Calculated properties

transition-state theory on ωB97M(2)//PBE0-D3(BJ) run on gas-phase reaction TaBr5 + H2O → TaBr4(OH) + HBr (remark: not checked against measurements; the barrier from the reactants' complex may be much higher) finished: log10 of the rate per molecule in s⁻¹ under 100 Pa of the co-reactant (200 °C) = 1.0, log10 of the rate per molecule in s⁻¹ under 100 Pa of the co-reactant (300 °C) = 1.3, log10 of the rate per molecule in s⁻¹ under 100 Pa of the co-reactant (400 °C) = 1.5